Simulation summary

rhombohedral KPSn (R3m, rhombohedral) | r²SCAN | lattice parameter a 3.994 Å | lattice parameter c 19.32 Å | crystal density 3.524 g/cm³ | mean NN distance 2.830 Å